Computed values

* Si substituting for Co at the coincidence interface of B20 CoSi(001) with Ru(0001), one antisite defect in every 0.96 nm², 5:15 surface cells coincident, 11.6° twist, Ru lattice strained by 2.5% and -1.4%: RPBE (remark: not checked against measurements; an idealized interface, with no sites tried inside the Ru; the interface was relaxed in a higher electronic state) energy of the solute at its most stable segregation site minus that on a substitutional site in bulk CoSi -2.66 eV
* Cl substituting for Co at the B20 CoSi(001)/O-terminated α-quartz SiO2(0001) coincidence interface, area per solute 1.54 nm², supercell with 8:7 surface cells, rotation angle 0°, in-plane strains in SiO2 of 2.9% and 1.8%: DFT (r2SCAN) (remark: not checked against measurements; an idealized interface, with no sites tried inside the SiO2; the partner has distorted; the host has moments that may be an artifact; the interface was relaxed in a higher electronic state; the solute relaxes over 1 Å off that site) energy of the solute at its most stable segregation site minus that on a substitutional site in bulk CoSi -7.28 eV